Simulation summary

compound; space group; theory; remark; result
BaIn2; Imma; HSE06; without LO-TO splitting; highest phonon wavenumber at q = 0 (without LO–TO splitting) 140 cm^-1
NbVC2; P-6m2, no. 187; r2SCAN+SOC; -; ΔH_f -0.5 eV per atom
BiSc3Se4Te2; Cm, no. 8; LDA; -; m_h* (harmonic average over directions) 0.534 mₑ
AgPdYCa; F-43m, no. 216; OFR2; -; V/N 22 Å3/atom